HSE06+D3 run on PdPtGe2S8 (space group C2/m) finished: PdGeS4–PtGeS4 mixing energy (P2/m endmembers as reference) = 0.291 meV/atom